DFT results

Mg$_{2}$AsCl [P3m1, #156], +1.2% (0001) biaxial strain
functional: MACE-MPA-0+D3(BJ) (machine-learned potential)
lowest zone-center optical phonon frequency (negative if imaginary): 81.29 cm-1

WS$_{2}$, two-dimensional crystal, uniaxial strain of +4.5% parallel to the shortest primitive vector
functional: GFN1-xTB (tight binding)
lowest zone-center optical phonon frequency (negative if imaginary): 294.7 cm-1

Au$_{2}$Cu$_{2}$InAg [I4mm, #107]
functional: MACE-MPA-0 (machine-learned potential)
lowest zone-center optical phonon frequency (negative if imaginary): 43.52 cm-1

rutile TiO$_{2}$ [P4$_{2}$/mnm, #136]
functional: GFN1-xTB (tight binding)
lowest zone-center optical phonon frequency (negative if imaginary): -173.8 cm-1

Sn$_{2}$GeSiO$_{8}$ [Cmm2, #35]
functional: DFT (r2SCAN)
lowest zone-center optical phonon frequency (negative if imaginary): 147.3 cm-1

Pb$_{3}$HfZr$_{2}$O$_{9}$ [Cmmm, #65]
functional: MACE-MPA-0 (machine-learned potential)
lowest zone-center optical phonon frequency (negative if imaginary): -119.1 cm-1

SrHF [F$\bar{4}$3m, #216], at the lattice parameters of BaHF
functional: PET-OMat-S (machine-learned potential)
lowest zone-center optical phonon frequency (negative if imaginary): 98.36 cm-1

Cs2IBr [Fm-3m], +0.8% biaxial strain in the (001) plane
functional: DFT (PBE)
lowest zone-center optical phonon frequency (negative if imaginary): 42.70 cm-1

ZnGeN$_{2}$ [R3m, #160], +0.8% (0001) biaxial strain
functional: PET-OMAD-S (machine-learned potential)
lowest zone-center optical phonon frequency (negative if imaginary): 120.6 cm-1

LiBaP [P$\bar{6}$2m, #189], +2.4% (0001) biaxial strain, out-of-plane dimension fixed
functional: MACE-MPA-0 (machine-learned potential)
lowest zone-center optical phonon frequency (negative if imaginary): 47.25 cm-1

NaNO$_{2}$ [Imm2, #44], +0.8% strain applied along the [010] axis
functional: CHGNet 0.3.0 (machine-learned potential)
remark: doubtful: it relaxed to a cell whose proportions differ from the given one's by over 8%
lowest zone-center optical phonon frequency (negative if imaginary): 15.93 cm-1

Zr$_{2}$Ti$_{2}$Si$_{3}$Ge [Pm, #6]
functional: PET-OMat-S (machine-learned potential)
lowest zone-center optical phonon frequency (negative if imaginary): 134.8 cm-1